Crystal, System, Functional, Remark, Result
otherwise clean GaN(11-20), "reaction NH3(g) + H* → NH2* + H2(g) (exchange with a surface group; the molecule's H atom bonds to the surface group's H atom, and the rest of the molecule stays on the surface) at a surface Ga atom, 1.14 nm² cell", RPBE//r2SCAN+rVV10, not checked against measurements; a higher saddle may lie on the way; the barrier may be largely the molecule's release from another site; the saddle covers only a later part of the step, "activation barrier (from the adsorbed state) 1.58 eV; transition-state energy (relative to the separated reactants) 0.36 eV; reverse barrier (from the adsorbed products) 0.06 eV; overall barrier (largest rise from any state to a later one, desorption included) 1.58 eV"
gas-phase dissociative electron attachment e⁻ + BH(OMe)2 → B(OMe)2⁻ + H, -, PBE0-D3(BJ)//ωB97X-D3(BJ), not checked against measurements, thermochemical threshold energy at 0 K 4.04 eV
amorphous In-Zn oxide (In:Zn = 1:1), "In atom (bonded to 6 O at 2.14 to 2.32 Å), defect-free, quenched sample 4", r2SCAN, "such values missed their lab check, which had only other elements; a learned potential made the glass", quadrupole coupling C_Q of ¹¹⁵In -100 MHz; field-gradient asymmetry η 0.78
surface reaction Si3H8* + I* → SiH3SiH2SiH2* + HI* on the Si-terminated Mo3Si(110) surface, -, RPBE//rev-vdW-DF2, not checked against measurements; an adsorbate has partly split, reaction energy (each species adsorbed separately) 0.84 eV